{"formula": "ε-iron monosilicide", "case": "Sn-on-Fe substitution, 3.12% Sn-doped", "xc": "PBEsol", "unit-cell parameter a [angstrom]": 4.431, "avg. dopant–NN distance (13 neighbors) [angstrom]": 2.639, "ΔV/V (per-atom volumes) [%]": 1.893}
{"formula": "RbNbCl6", "sg": "R-3, #148", "xc": "PBEsol", "unit-cell parameter a [angstrom]": 9.432, "c-axis lattice parameter [angstrom]": 8.547, "ρ [g/cm³]": 2.958, "⟨d_NN⟩ [angstrom]": 2.494, "nearest-neighbor distance averaged over Cl atoms [angstrom]": 2.353}
{"formula": "Ag6SnSb", "sg": "P4/mmm, #123", "case": "Cd-on-Sn substitution, sublattice concentration 1/4", "xc": "PBEsol", "remark": "doubtful", "electronic DOS in a window of about ±0.4 eV centered on the Fermi energy [states/eV per atom]": 0.296}
{"formula": "RbAuC2", "sg": "P4/mmm, #123", "case": "Sr-on-Rb substitution, sublattice concentration 1/8", "xc": "r2SCAN+SOC", "substitutional energy [eV]": -0.80}
{"formula": "SrAg2GaSi", "sg": "I4mm", "xc": "PET-OMat-S (machine-learned potential)", "average volume per atom [Å^3/atom]": 21.5}
{"formula": "ZrMoWO8", "sg": "Cc", "xc": "PBEsol", "remark": "doubtful: two programs disagree under PBEsol", "imaginary part of the refractive index at 193 nm": 1.328}
{"formula": "(110)-oriented Co2AlSi surface", "sg": "Fm-3m, #225", "case": "d_slab = 3.9 Å", "xc": "PBEsol+DMFT", "max. long-lived d moment (PM state) [μB]": 0.265, "largest equal-time local magnetic moment of any d shell [μB]": 1.382, "mass enhancement factor": 1.462}
{"formula": "Sc6Se5S", "sg": "C2/m, #12", "case": "neutral antisite Sc on the Se sublattice (site 2 of 3), supercell of 36 atoms", "xc": "r2SCAN", "average displacement of first-nearest-neighbor atoms away from the defect site [angstrom]": -0.031, "max. displacement of host atoms [angstrom]": 0.502}
{"formula": "Al4GaN3As2", "sg": "P1", "xc": "HSE06", "average volume per atom [Å^3/atom]": 14.5}
{"formula": "CsSrSbBr6", "sg": "P312", "case": "(11-20) surface, 11.4 Å film", "xc": "vdW-DF2", "remark": "doubtful: it includes the strain energy of another functional's geometry", "surface energy per unit area [J m-2]": 0.22}
{"formula": "MgZnTe2", "sg": "Pnma", "case": "(100) surface, 11.2 Å film", "xc": "PBEsol", "surface energy per unit area [J m-2]": 0.29}
{"formula": "RuIr2Co", "case": "slab cut parallel to the (100) plane, ~8 Å slab cut parallel to {110} of the tetragonal parent structure, with Pt occupying the outermost Ru sites", "xc": "HSE06", "electronic DOS in a window of about ±0.2 eV centered on the Fermi energy [states/eV per atom]": 0.600, "spin polarization near the Fermi level [%]": -17.05, "highest spin magnetic moment among all atomic sites [μB]": 2.378}
{"formula": "(110)-oriented Ru2PtCuAl2 surface", "sg": "P4/mmm, #123", "case": "d_slab = 8.5 Å", "xc": "vdW-DF-cx", "work function φ [eV]": 4.77}
{"formula": "(110)-oriented Au3Sn2Sb2 surface", "sg": "C2/m, #12", "case": "d_slab = 12.1 Å", "xc": "PBEsol", "⟨d_NN⟩ [angstrom]": 2.725, "film thickness t from the outermost nuclear positions [angstrom]": 10.76, "minimum atomic pair distance r_min [angstrom]": 2.658}
{"formula": "(11-20)-oriented Sc2SnN surface", "sg": "R-3m, #166", "case": "d_slab = 9.8 Å", "xc": "HSE06", "remark": "doubtful: it includes the strain energy of another functional's geometry", "surface energy per unit area [J m-2]": 1.47}
{"formula": "Ir3Rh", "case": "slab cut parallel to the (111) plane, thickness: approx. 9 Å", "xc": "HISS", "theoretical band gap E_g [eV]": 0.00}
{"formula": "(100)-oriented CrRh2Co surface", "sg": "I4/mmm, #139", "case": "d_slab = 7.4 Å", "xc": "r2SCAN", "magnetic moment [μB per atom]": 1.33}
{"formula": "(11-20)-oriented TiTaCN surface", "sg": "R3m, #160", "case": "d_slab = 6.1 Å", "xc": "HSE06", "work function φ [eV]": 3.79}
{"formula": "Sr4Ni3PdSe8", "sg": "C2/m", "xc": "SevenNet-0 (machine-learned potential)", "remark": "doubtful: it relaxed to a cell whose proportions differ from the given one's by over 8%", "modulus of rigidity (Hill average) [GPa]": 12.33, "Young's modulus (Voigt–Reuss–Hill average) [GPa]": 32.74, "largest normal-mode wavenumber at the simulation cell's Brillouin-zone center [1/cm]": 237.7, "enthalpy of mixing ΔH_mix from the Cmcm end members SrPdSe2 and SrNiSe2 [meV atom⁻¹]": 0.057, "isotropic Poisson ratio (VRH)": 0.328, "speed of sound (longitudinal, polycrystalline) [km/s]": 3.067}
{"formula": "CdSnWO6", "sg": "P4_2nm, #102", "xc": "PBEsol", "Debye temperature from elastic constants [K]": 421.2}
{"formula": "Cd4SnSe5", "sg": "I4/mmm", "case": "(100) surface, 8.0 Å film", "xc": "r2SCAN", "theoretical direct band gap [eV]": 1.532}
{"formula": "Mg2PdBi", "sg": "P4/mmm, #123", "xc": "MS-PBEl", "theoretical band gap E_g [eV]": 0.00}
{"formula": "MnCo3PtNi3", "sg": "Pmm2, #25", "case": "Al-on-Co substitution (next to 4 Co, 2 Mn, 4 Ni and 2 Pt), sublattice concentration 1/12", "xc": "PBEsol", "electronic DOS in a window of about ±0.4 eV centered on the Fermi energy [states/eV per atom]": 1.302, "spin polarization near the Fermi level [%]": -24.92, "total magnetization of the cell [μB]": 36.56, "highest spin magnetic moment among all atomic sites [μB]": 2.861}
{"formula": "NaYP2O7", "sg": "P21", "case": "Si substituting for P (site 1 of 2), 1 in 8", "xc": "vdW-DF-cx", "total magnetization of the cell [μB]": 1, "highest spin magnetic moment among all atomic sites [μB]": 0.438}
{"formula": "LaTa6Sn6", "sg": "P6/mmm, #191", "case": "neutral missing Sn atom (site 1 of 3), supercell of 26 atoms", "xc": "r2SCAN", "average displacement of first-nearest-neighbor atoms away from the defect site [angstrom]": 0.010, "max. displacement of host atoms [angstrom]": 0.010}
{"formula": "monoclinic arsenic tritelluride", "case": "vanadium-on-Te substitution (site 1 of 3), 5.56% V-doped", "xc": "rVV10", "total magnetization of the cell [μB]": 2.998, "highest spin magnetic moment among all atomic sites [μB]": 2.207}
{"formula": "Ga2Al3PAs4", "sg": "Imm2, #44", "case": "neutral antisite Al on the Ga sublattice (next to 4 As), relative to the pure elements, supercell of 30 atoms", "xc": "LDA", "remark": "doubtful: it includes the strain energy of another functional's geometry", "defect formation energy [eV]": -0.35}
{"formula": "Sc2InN3", "sg": "P4/nmm", "case": "(001) surface, 13.6 Å film", "xc": "GW (G0W0 from r2SCAN)", "theoretical direct band gap [eV]": 1.579}
{"formula": "Nb8AsP7", "sg": "Amm2, #38", "case": "C-on-P substitution (site 3 of 5), sublattice concentration 1/14", "xc": "MACE-MPA-0 (machine-learned potential)", "substitutional energy [eV]": 2.43}
{"formula": "CaSe2O5 (calcium diselenite)", "sg": "C2/c, #15", "case": "(001) surface plane, d_slab = 5.4 Å", "xc": "r2SCAN", "ionization potential [eV]": 6.72}
{"formula": "(110)-oriented Ti4MoIr5 surface", "sg": "P4/mmm, #123", "case": "d_slab = 8.1 Å", "xc": "r2SCAN", "work function φ [eV]": 4.43}
{"formula": "SrLaCuTe3", "sg": "P2_1/m, #11", "xc": "PBEsol", "modulus of rigidity (Hill average) [GPa]": 17.70, "Young's modulus (Voigt–Reuss–Hill average) [GPa]": 45.84, "isotropic Poisson ratio (VRH)": 0.295, "speed of sound (longitudinal, polycrystalline) [km/s]": 3.225, "aggregate shear-wave velocity V_S [km/s]": 1.739}